Compound  Symmetry  System  Method  Remark  Result
an O vacancy with added H and F near the interface of amorphous HfO2 on amorphous SiO2  -  0.3 Å into the amorphous HfO2 from interface 1  HSE06  one site in one model; a metastable level; the glass itself may hold the carrier; this method missed its lab check  (+2/+1) charge transition level above the VBM of amorphous HfO2 4.66 eV; (0/-1) charge transition level above the VBM of amorphous HfO2 5.38 eV
self-trapped holes (a peroxide at charge +2) in amorphous Ga-Zn oxide (Ga:Zn = 1:1)  -  mean over sites at the top of the valence band  HISS  a learned potential made the glass; not checked against measurements, and a related check on crystals missed  (+2/0) level's depth below the conduction band minimum 2.67 eV; (+2/0) level relative to the valence band maximum 1.19 eV
W  Pm-3n  Bi migration by the vacancy mechanism, on W's site, paired with a vacancy of W  PBEsol on r²SCAN geometries  not checked against measurements  migration energy along [010] 3.89 eV; upper-bound activation energy for migration in three dimensions 3.94 eV; highest transition-state energy among the impurity hops, referenced to the ground-state impurity–vacancy complex 2.78 eV; Eb(solute–vacancy), with Eb > 0 for attraction 1.82 eV
cubic BN (F-43m) with C on 1.56% of the B sites (1.3×10²¹ cm⁻³)  -  periodic array of neutral dopants, at the undoped r2SCAN lattice, site symmetry 3m, no spin-orbit coupling  LAK on r²SCAN geometries  not checked against measurements; other states lie between the host-like edges  calculated Δ(EC − EV) on doping for the host-like band edges -0.068 eV
bimolecular gas-phase exchange TiH3Cl + AlH3 → TiH4 + AlH2Cl  -  -  collision-limit rate theory on r²SCAN-D4//ωB97X-D3(BJ)  not checked against measurements; no saddle was found, and the real rate may be far lower; the pair may be trapped as a complex  upper bound on log10(k∞/cm³ molecule⁻¹ s⁻¹) at 100 °C -17.5; upper bound on log10(k∞/cm³ molecule⁻¹ s⁻¹) at 200 °C -15.7; upper bound on log10(k∞/cm³ molecule⁻¹ s⁻¹) at 300 °C -14.6; upper bound on log10(k∞/cm³ molecule⁻¹ s⁻¹) at 400 °C -13.8
β-Si3N4(0001) (6.0 NH2/nm², 6.0 NH/nm²)  -  Cl atom (in Cl4Si2; bonded to Si; one of 4 alike) of the adsorbed product of the step N-Si(SiCl3)Cl2* + H → N-Si(SiCl3)Cl* + HCl (earlier: Si2Cl6 binds at N-H and loses Cl as HCl; SiCl3 = trichlorosilyl), coverage 0.67 per nm²  PBEsol ΔSCF on r²SCAN+rVV10 geometries  not checked against measurements; the product may have lower forms  Cl 2p3/2 binding energy shift relative to Cl bonded to Si in gas-phase Si2Cl6 -2.01 eV
reactant complex of the gas-phase protolysis Ir(Me-amd)(CO)2 + HCl → IrCl(CO)2 + HMe-amd  -  singlet; HMe-amd: N,N'-dimethylacetamidine, Me-amd: N,N'-dimethylacetamidinate  PBE0-D3(BJ)//ωB97X-D3(BJ)  not checked against measurements  enthalpy minus the summed enthalpies of the isolated reactants, all at 298 K -37.3 kJ/mol
aqueous oxidation of the Si-H bond of SiH-H on an edge of a ten-atom cage cut from silicon and capped with H, as on a (100) face (a cluster model of silicon) by ClO⁻  -  3 further explicit waters, etchant at 1 mol/L, multistep oxidation  r²SCAN-D4/SMD//B3LYP-D4  this method missed its lab check; the change with temperature is unreliable; only the oxidant's O transfer was searched, and its Cl transfer may be much faster  base-10 logarithm of the per-bond Eyring rate in s⁻¹ at 80 °C and an etchant concentration of 1 mol L⁻¹ 4.7